DFT results

r2SCAN+rVV10 predicts that a gain peak (mostly the antisymmetric deformation of CH3 bonded to Si; the lower in wavenumber of 2 such) in the infrared difference spectrum (after less before, reacting groups only, field normal to the surface, 20 cm-1 line width) of the step O-H* + SiMe3(NMe2) → O-SiMe3* + HNMe2 on hydroxylated (101) face of α-cristobalite SiO2 with 4.9 OH nm⁻² present as single silanols (1.6 nm² cell) (remark: such values missed their lab check in r2SCAN+rVV10; the product may have lower forms) has a harmonic frequency ω of 1445 cm^-1.